First-principles data

Q: What does PBEsol on r²SCAN+rVV10 geometries give for perovskite CaTiO3 with 2 Bi for Ca and 1 Ca vacancy in 8 formula units (lowest arrangement found, stress-free, space group Pm, pseudocubic axes a ≤ b ≤ c) (remark: not checked against measurements)?
A: The mean Born effective charge of Ti along a is 6.87 e, the mean Born effective charge of Ti along b is 6.60 e, the mean Born effective charge of Ti along c is 6.55 e, the mean Born effective charge of O along a is -3.19 e, the mean Born effective charge of O along b is -3.10 e and the mean Born effective charge of O along c is -3.16 e.

Task: estimate the PBEsol on r²SCAN+rVV10 geometries result for rutile TiO2 with 1 Be for Ti and 2 Sb for Ti in 16 formula units (lowest arrangement found, stress-free, space group P1, the ideal rutile cell's axes a ≤ b) (remark: not checked against measurements; the rutile cell is partly reconstructed; the rutile cell can't hold a distortion that may lower it).
Answer: mean Born effective charge of Ti along a 5.68 e, mean Born effective charge of Ti along b 5.70 e, mean Born effective charge of Ti along c 7.09 e, mean Born effective charge of Sb along a 5.78 e, mean Born effective charge of Sb along b 5.92 e and mean Born effective charge of Sb along c 5.31 e

Q: What does PBEsol on r²SCAN+rVV10 geometries give for La/Ga co-doped BaTiO₃ perovskite (1 La replacing Ba and 1 Ga replacing Ti per 8 f.u.) (one quasi-random cell, stress-free, space group R3m, pseudocubic axes a ≤ b ≤ c) (remark: not checked against measurements)?
A: The mean Born effective charge of Ti along a is 6.34 e, the mean Born effective charge of Ti along b is 6.34 e, the mean Born effective charge of Ti along c is 6.34 e, the mean Born effective charge of Ga along a is 4.28 e, the mean Born effective charge of Ga along b is 4.28 e and the mean Born effective charge of Ga along c is 4.28 e.